Calculated properties

Ag₂In₂STe₃ (C2), at p = 3 GPa / HSE06 hybrid DFT / longest distance from Ag to its first shell of neighbours: 2.780 Å / change in volume: -6.022 %
Ru₂CoAgAl₆ (Amm2), at p = 15 GPa / r2SCAN meta-GGA / longest distance from Ag to its first shell of neighbours: 3.031 Å / change in volume: -7.413 %
Ba3CaAg4Se2Te2F4 (I4mm), +2.4% biaxial strain in the (001) plane / HSE06 hybrid DFT (remark: doubtful: two programs disagree under PBEsol) / longest distance from Ag to its first shell of neighbours: 3.265 Å
PtAgCuAl (Pmmm), +0.8% biaxial strain in the (001) plane / r2SCAN meta-GGA / longest distance from Ag to its first shell of neighbours: 2.846 Å / strain normal to the (001) plane: -0.934 %
AgCu₂In₅ (Cm), (001)-plane biaxial strain: -0.8% / r2SCAN meta-GGA / longest distance from Ag to its first shell of neighbours: 3.137 Å / strain normal to the (001) plane: 1.299 %
Co₇Ag (Fmm2), (001)-plane biaxial strain: +1% / DFT (PBEsol) / longest distance from Ag to its first shell of neighbours: 2.587 Å / strain normal to the (001) plane: -0.814 %
CuAgCdGeSe₂Te₂ (P1) / r2SCAN meta-GGA / longest distance from Ag to its first shell of neighbours: 2.768 Å
NaAgCdSeS (P3m1), uniaxial [11̄00] strain of +3% / r2SCAN meta-GGA (remark: doubtful) / longest distance from Ag to its first shell of neighbours: 3.193 Å
Ag₄Al₃GaTe₈ (Cm), uniaxial [001] strain of -3% / r2SCAN meta-GGA / longest distance from Ag to its first shell of neighbours: 2.829 Å / mean transverse strain: 0.994 %
Au₃Ag₄ (Immm) / r2SCAN meta-GGA / longest distance from Ag to its first shell of neighbours: 2.915 Å
AgBiS (P1), at p = 4 GPa / DFT (PBEsol) / longest distance from Ag to its first shell of neighbours: 2.641 Å / change in volume: -7.623 %
CuAg₃Mo₂Te₈ (F222), (010)-plane biaxial strain: +2% / r2SCAN+rVV10 / longest distance from Ag to its first shell of neighbours: 3.100 Å / strain normal to the (010) plane: -1.248 %
Ag₃Cu₅ (P2/m), (001)-plane biaxial strain: +3% / r2SCAN meta-GGA / longest distance from Ag to its first shell of neighbours: 2.886 Å / strain normal to the (001) plane: -4.684 %
V₄AgAuS₈ (Cm), at p = 4.5 GPa / r2SCAN meta-GGA / longest distance from Ag to its first shell of neighbours: 2.289 Å / change in volume: -5.752 %
Rb₂K₂AgAuP₂ (Pm), (010)-plane biaxial strain: +1.5% / HSE06 hybrid DFT / longest distance from Ag to its first shell of neighbours: 2.460 Å / strain normal to the (010) plane: -1.237 %
Ir₂AgRu₄ (Imm2), at p = 4 GPa / r2SCAN meta-GGA / longest distance from Ag to its first shell of neighbours: 2.826 Å / change in volume: -1.405 %
NiPtAg4Cu10 (Pm), -3% uniaxial strain along [001] / r2SCAN meta-GGA / longest distance from Ag to its first shell of neighbours: 2.854 Å / mean transverse strain: 0.981 %
Ru₄Cu₃Ag₂ (Imm2), at p = 4 GPa / r2SCAN meta-GGA / longest distance from Ag to its first shell of neighbours: 2.818 Å / change in volume: -1.874 %
Ag₅Cu₃ (Amm2), uniaxial [010] strain of +1.6% / r2SCAN meta-GGA / longest distance from Ag to its first shell of neighbours: 3.109 Å / mean transverse strain: -0.625 %
C₆H₁₄AgN₄O₁₂ (P1̄) / r2SCAN+D3(BJ) / longest distance from Ag to its first shell of neighbours: 2.179 Å
Sr₃CaAg₈ (C2), at p = 0.5 GPa / r2SCAN meta-GGA / longest distance from Ag to its first shell of neighbours: 3.519 Å / change in volume: -1.010 %
YIrAgAl₅ (C2/m), uniaxial [010] strain of -2% / r2SCAN meta-GGA / longest distance from Ag to its first shell of neighbours: 2.754 Å / mean transverse strain: 0.635 %
AgCu₄NiSn₂ (Pmm2), uniaxial [010] strain of -3% / r2SCAN meta-GGA / longest distance from Ag to its first shell of neighbours: 2.993 Å / mean transverse strain: 0.961 %
Cu₅AuAg₂In₆Sn₂ (Fmm2) / r2SCAN meta-GGA / longest distance from Ag to its first shell of neighbours: 3.071 Å